Simulation summary

formula  space group  system  method  result
pyrite-type PtSb2  Pa-3  neutral Sb interstitial, 48-atom cell  r2SCAN+D3(BJ)  near-Fermi-level density of states (DOS, window half-width ≈ 0.4 eV) 0.232 states/eV per atom
Si6C4SnGe  P1  -  PBEsol  near-Fermi-level density of states (DOS, window half-width ≈ 0.4 eV) 0.202 states/eV per atom
TaZrC2  P4/mmm  neutral vacant Ta site, 32-atom cell  LDA  near-Fermi-level density of states (DOS, window half-width ≈ 0.4 eV) 0.245 states/eV per atom
TiZr2N3  P-3m1  substitutional Hf impurity at the Zr site, 12.5% Hf  PBEsol  near-Fermi-level density of states (DOS, window half-width ≈ 0.4 eV) 0.343 states/eV per atom
Ni3CoSi8  Pm-3m  neutral Co-on-Si antisite, 24-atom cell  PBEsol  near-Fermi-level density of states (DOS, window half-width ≈ 0.4 eV) 0.364 states/eV per atom; spin polarization near the Fermi level -18.28 %; total spin moment per cell 1.644 μB; highest spin magnetic moment among all atomic sites 1.158 μB
Sn3Si5  P3m1  B substituting for Si (site 3 of 5), 1 in 20  r²SCAN  near-Fermi-level density of states (DOS, window half-width ≈ 0.4 eV) 0.077 states/eV per atom
Cu3Au-type Rh3Hf  -  substitutional Ti impurity at the Hf site, 1 in 8  revTPSS  near-Fermi-level density of states (DOS, window half-width ≈ 0.4 eV) 0.834 states/eV per atom
HfTiSn2S8  P1  Sb substituting for Sn (site 2 of 2), 1 in 4  PBE+D3(BJ)  near-Fermi-level density of states (DOS, window half-width ≈ 0.4 eV) 0.145 states/eV per atom
W2B (ditungsten boride)  I4/mcm  -  vdW-DF-cx  near-Fermi-level density of states (DOS, window half-width ≈ 0.4 eV) 0.540 states/eV per atom
MoTiSe2Te2  P3m1  neutral vacant Te site (next to 3 Ti), 24-atom cell  LDA  near-Fermi-level density of states (DOS, window half-width ≈ 0.4 eV) 0.282 states/eV per atom
Nb2TiMoS8  Pm  -  r²SCAN  near-Fermi-level density of states (DOS, window half-width ≈ 0.4 eV) 0.551 states/eV per atom
AlAg2SrSb  I4mm  substitutional Na impurity at the Sr site, 1 in 5  LDA  near-Fermi-level density of states (DOS, window half-width ≈ 0.4 eV) 0.300 states/eV per atom